Calculated properties

With DFT-r2SCAN, we obtain for InAu2Mg7 (1 0 0) [I4/mmm] an E_surf of 0.84 J m⁻².
With DFT-r2SCAN, we obtain for hR24-WB3 (face: (0 0 1)) a surface energy γ of the (001) face with its energetically favored termination of 3.27 J m⁻².
With DFT-r2SCAN, we obtain for the (001) surface of Mn7GaN2 [P4/mmm] (remark: on the Mn2N side of (001), next to Mn) an energy barrier for dissociating gaseous H2 on the surface (r²SCAN) of 0.54 eV, an energy of dissociatively adsorbed H2 with adjacent fragments, using the r²SCAN functional of -0.16 eV and a r2SCAN transition-state energy for H2 dissociation of 0.54 eV.
With DFT-HSE06, we obtain for Nb9O25As [C2] a calculated energy band gap of 3.75 eV.
With DFT-r2SCAN, we obtain for Sc2SrS4 [Pnma] a shear modulus μ of 43 GPa and an E-modulus of 108 GPa.
Calculations on Sr at the Ce position (Sr_{Ce}) in Hf3CeO8 [P1] with the study of a defect (r2SCAN, against HSE06's band edges, with one trapped carrier's self-interaction removed) yield a defect formation energy at mid-gap under the most favorable growth conditions of 1.77 eV.
Experiment gives MnFe0.5Cr1.5O4 (alloy, spinel, Fd-3m) a saturation moment per atom of 0.111 μB. Calculations on Cr3FeMn2O8 [R-3m] with r2SCAN+U yield a largest atomic magnetic moment of 4.00 μ_B, a saturation magnetization of 0.00 T and a ferromagnetic stabilization energy relative to the lowest competing magnetic order of -66 meV per magnetic atom.
In the lab, MoNa2O4 (Fd-3m) shows an optical gap of 4.57 eV (absorption edge from [F(R)hv]^2 plot, UV-Vis diffuse reflectance). Calculations on cubic MoNa2O4 with an optimally tuned hybrid with spin-orbit coupling yield a calculated energy band gap of 7.25 eV.
Calculations on CdHgMg2S4 [Pmn21] with DFT-HSE06 yield a calculated minimum direct energy gap of 2.72 eV and a calculated band gap in the presence of spin-orbit coupling of 2.71 eV.
With DFT-r2SCAN, we obtain for Ir3Ta2B5 [Cmcm] a V/N of 10.8 Å³/atom.
Calculations on Ti2Te [Pnma] with DFT-r2SCAN yield a calculated energy band gap of 0.00 eV.
With a learned potential, on slabs that it relaxed and DFT didn't, we obtain for ScAl2Ge [I4/mmm] a ⟨γ⟩_Wulff (MLIP-relaxed slabs, not DFT-relaxed) of 1.381 J m⁻², a relative area of the predominant {hkl} family on the equilibrium crystal shape (ECS), from MLIP-optimized slabs without DFT reoptimization of 24 %, a flatness of the Wulff polyhedron based on surface slabs relaxed only with a machine-learned force field of 1, a Wulff shape elongation (MLIP-relaxed slabs, no DFT relaxation) of 1.05 and a sphericity Ψ of the Wulff construction from slabs optimized with a machine-learned interatomic potential and not with DFT of 0.97.
With r2SCAN+rVV10, we obtain for In32PtHg7Se24 (1 0 0) [P1] an E_surf of 0.45 J m⁻².
Calculations on Ag5LaBa2Se6 [C2/m] with r2SCAN+rVV10 yield a ΔHf of -1.21 eV/atom.
Calculations on GaCoMg [Imma] with DFT-r2SCAN yield a V/N of 14.6 Å³/atom.
With r2SCAN+rVV10, we obtain for AlGaSrTe4 [I222] a bulk modulus B of 29 GPa.
With DFT-r2SCAN, we obtain for Au2ZnSiO4 [Pc] a ΔHf of -1.37 eV/atom.
Calculations on the (01-12) surface of Lu8Y7CrO24 [P-3m1] with DFT-r2SCAN yield an E_surf of 1.88 J m⁻².
With DFT-r2SCAN, we obtain for Tc2VTi (3 1 1) [Fm-3m] an electron work function of 3.81 eV.
Experimentally, Zn (P63/mmc) has a density of 7.14 g/cm³ (hexagonal close-packed) and a cohesive energy of 130.7 kJ/mol (enthalpy of atomization). With DFT-r2SCAN, we obtain for hcp Zn [P63/mmc] a ρ_calc of 7.42 g cm⁻³, a ΔE vs. competing phases of -1 meV atom⁻¹, a cohesive energy of 1.46 eV/atom and a N(EF) of 0.19 per eV per atom.
Calculations on CuSr2Si3 [Fmmm] with DFT-r2SCAN yield a ρ_calc of 3.96 g cm⁻³, a ΔE vs. competing phases of -78 meV atom⁻¹, a cohesive energy of 4.13 eV/atom and a N(EF) of 0.13 per eV per atom.
Calculations on C14 MgCo2 [P63/mmc] with DFT-r2SCAN yield a ΔHf of 0.02 eV/atom.
Calculations on Ga8Co2Mn (0 0 1) [Cmmm] with DFT-r2SCAN yield an E_surf of 1.16 J m⁻².
Calculations on Co2Mg3Nd4 [P2/m] with DFT-r2SCAN (remark: 4f moments left out; the magnetic order is undecided) yield a largest atomic magnetic moment of 1.35 μ_B, a saturation magnetization of 0.00 T, a Fermi-level spin polarization magnitude of 0.00 % and a ferromagnetic stabilization energy relative to the lowest competing magnetic order of -1 meV per magnetic atom.
With HSEsol, we obtain for HfSr2S4 [Pbam] a high-frequency dielectric constant ε∞ of 5.33, a minimum optical phonon frequency at q = 0 of 32 cm-1 and a frequency of the highest optical mode at the Γ point (LO–TO splitting included) of 348 cm-1.
Calculations on RhCu8Ag16P7Se32 (1 0 0) [P1] with DFT-r2SCAN (remark: perhaps lowered by a distortion) yield an E_surf of 0.29 J m⁻².
Calculations on Al5Ru6Mn [Cmmm] with DFT-r2SCAN yield a net spin moment of 0.00 μB per atom.
Calculations on GdZnSn2 [P4/nmm] with DFT-r2SCAN yield a net spin moment of 0.00 μB per atom.
Calculations on Ta2MgN4 [Cmcm] with G0W0@r2SCAN (with r2SCAN's spin-orbit coupling added) yield a calculated spin-orbit-corrected G0W0 minimum direct gap of 1.80 eV and a calculated offset of the smallest direct gap above the band gap in G0W0 with SOC of 0.55 eV.
With RPA, on RPBE's structures, we obtain for Bi2Rh (1 0 0) [P21/c] (sites: 1) a RPA adsorption energy of OH of 0.55 eV.
Calculations on Tl at the Si position (Tl_{Si}) in Zn2Si2SbAs3 [C2] with a hydrogen-like model (on r2SCAN's band mass) (remark: a hydrogen-like estimate) yield an energy of the defect's acceptor level (E_VBM = 0) of 0.02 eV and a depth ΔE of the deepest defect level from the closer of Ec and Ev of 0.02 eV.
Experiment gives InS (orthorhombic, Pnnm) a band gap of 1.9 eV. Calculations on InS [I4/mmm] with evGW0 yield a calculated energy band gap of 0.76 eV.